{"formula": "alpha-quartz SiO2", "case": "Ir_Si center, spin-1 center in the -1 charge state, symmetry close to C2", "xc": "PBEsol on HSE06 geometries", "spin population summed over all Ir atoms [electrons]": 1.31, "spin population summed over all O atoms [electrons]": 0.66, "spin population summed over all Si atoms [electrons]": 0.02}